gas-phase reaction CoI → Co + I / a collision-limit estimate on ωB97M-V//PBE0-D3(BJ) (remark: not checked against measurements; spin-orbit coupling is treated only roughly) / maximum possible log10 k∞ at 200 °C, k∞ in s⁻¹ -10.7 / maximum possible log10 k∞ at 300 °C, k∞ in s⁻¹ -6.2 / maximum possible log10 k∞ at 400 °C, k∞ in s⁻¹ -3.1
dissociation of adsorbed CH₃NH₂ into adsorbed CH₂NH₂ and H on Mo/N-terminated β-Mo₂N(001) / RPBE//rev-vdW-DF2 (remark: not checked against measurements; the program warned about an electronic state) / energy change of the surface reaction, each species adsorbed on its own 0.17 eV
In-Ga-O in the amorphous phase (In:Ga at. ratio 1:2), In atom (bonded to 5 O at 2.05 to 2.28 Å), no defects, quench #1 / r²SCAN with semicore states (remark: such values missed their lab check, which had only other elements; a learned potential made the glass) / ¹¹⁵In quadrupolar coupling constant C_Q -233 MHz
dangling bond of Si3≡Si• type near the Si(001)/HfSiO₄ interface, 0.6 Å into the Si from interface 1, the upper (001) face of Si against HfSiO4, total charge 0, reaction: Si• + H2 → Si-H + H / LC-ωPBE (remark: one path at one site in one model; the released atom ends up bonded, not free; the same calculation in HSE06 missed its lab check) / activation energy of the forward reaction 1.03 eV